Calculated properties

## ZrPtGe [F-43m]
DFT (PBE) results
remark: without LO-TO splitting
highest zone-center phonon: 202 cm-1

## MoSe2, two-dimensional (2D) nanosheet
DFT (PBEsol) results
electron affinity: 3.77 eV

## Ge2STe [Pm]
DFT (PBE) results
volume: 26.2 Å³/atom

## ZrTa3Si4 [Pmmm]
PET-OMat-S (machine-learned potential) results
bulk modulus: 155 GPa

## CoAl2 [P-3m1], spins alternating (10-10) planes
DFT (LDA) results
volume: 13.0 Å³/atom

## InSb3Se6 [R3m]
PBE+D3 results
computed smallest direct gap: 0.216 eV

## RuPtGeSi [P21], -0.75% biaxial strain in the (010) plane
DFT (PBE) results
longest distance from Pt to its first shell of neighbours: 3.070 Å
strain normal to the (010) plane: 0.936 %

## Cd2Cl3Br [P-6m2]
DFT (PBE) results
electron effective mass: 0.24 m_e

## ZrTa3Nb4N8 [P3m1], at 3 GPa
DFT (r2SCAN) results
change in volume: -0.886 %

## PtPdSi2 [Pmc21]
MS2 results
density of states within about 0.2 eV of the Fermi level: 0.246 states/eV per atom

## NiAg [R-3m]
DFT (PBEsol) results
mean Fermi velocity: 3.063 10⁵ m/s
energy relative to the Cmmm structure: -55.08 meV/atom

## TiTaRuCu [F-43m], at 6 GPa
DFT (r2SCAN) results
density of states within about 0.2 eV of the Fermi level: 0.651 states/eV per atom
mean Fermi velocity: 2.756 10⁵ m/s

## In2AlPAs2 [Cm], at 2 GPa
DFT (PBE) results
hole mass (harmonic mean over directions): 0.120 m_e

## chalcopyrite-type NaPN2, -2.4% biaxial strain in the (001) plane, other dimensions held
DFT (PBEsol) results
mean distance to the nearest neighbour: 1.803 Å
shortest distance from P to its first shell of neighbours: 1.629 Å
longest distance from P to its first shell of neighbours: 1.629 Å

## PdCu2 [P-3m1]
DFT (PBEsol) results
mean Fermi velocity: 7.224 10⁵ m/s
Drude plasma energy (mean over directions): 6.996 eV
Drude plasma energy (in the basal plane): 7.259 eV
Drude plasma energy (along c): 6.437 eV
resistivity times mean free path, ρλ (mean over directions): 7.901 10⁻¹⁶ Ω m²
resistivity times mean free path, ρλ (in the basal plane): 7.018 10⁻¹⁶ Ω m²

## MgZnCl4, two-dimensional (2D) nanosheet
DFT (PBE) results
electron affinity: 3.31 eV

## TaSiC2 [P3m1]
PET-MAD-S 1.6 (machine-learned potential) results
elastic constant C44: 86.13 GPa
Poisson's ratio (Hill average): 0.272
longitudinal speed of sound in a polycrystal: 6.731 km/s
transverse speed of sound in a polycrystal: 3.765 km/s
elastic Debye temperature: 541.4 K

## Mo3IrO8 [R-3], -0.8% biaxial strain in the (0001) plane
DFT (PBE) results
magnetic moment: 0.37 μB/atom

## W3MoO12 [P4/mmm]
LAK results
computed smallest direct gap: 0.703 eV

## AgLiTa2O6 [Cmmm]
DFT (PBEsol) results
electron effective mass: 0.40 m_e

## HfTa2MoC4 [R3m]
LAK results
volume: 11.4 Å³/atom

## B1 ZrN, +3% uniaxial strain along [111]
DFT (PBE) results
remark: without LO-TO splitting
highest zone-center phonon: 465 cm-1

## TaNiGa2 [I4/mmm]
DFT (PBEsol) results
density of states within about 0.2 eV of the Fermi level: 1.158 states/eV per atom
mean Fermi velocity: 2.256 10⁵ m/s

## Hg2SSe [P3m1]
PBE+D3(BJ) results
remark: doubtful
shear modulus (Hill average): 11.45 GPa
Young's modulus (Hill average): 31.95 GPa
elastic constant C11: 66.17 GPa
elastic constant C12: 47.20 GPa
elastic constant C13: 37.51 GPa
elastic constant C33: 80.14 GPa

## CuAu-type NiPt
DFT (PBEsol) results
volume: 12.8 Å³/atom

## GeSi5N8 [I-4], -1.5% biaxial strain in the (001) plane
DFT (PBE) results
volume: 9.9 Å³/atom

## ZrTi2GeO8 [Cm]
DFT (LDA) results
hole mass (harmonic mean over directions): 2.317 m_e

## Pb4ZnSnTe6 [P-3m1]
DFT (PBE) results
remark: doubtful: the cell is unstable against strain in DFT
elastic constant C11: 31.57 GPa
elastic constant C12: 57.88 GPa
elastic constant C13: 30.96 GPa
elastic constant C33: 60.90 GPa
elastic constant C44: -3.41 GPa

## IrMoO5 [Amm2], -2.4% biaxial strain in the (001) plane
rSCAN results
computed band gap: 0.00 eV

## GeSiO4 [Cmmm], +2% biaxial strain in the (001) plane, other dimensions held
mBJ results
electron effective mass: 0.38 m_e

## NbOBr3 [C2/m]
r2SCAN+D3(BJ) results
density: 4.689 g/cm³
mean distance to the nearest neighbour: 2.344 Å
lattice constant a: 16.28 Å
lattice constant b: 3.707 Å
lattice constant c: 9.335 Å
β of the conventional cell: 118.7 °

## CdZnAsI [R3m], -1% biaxial strain in the (0001) plane
DFT (PBEsol) results
lowest optical phonon at the zone centre (negative if imaginary): 37.23 cm⁻¹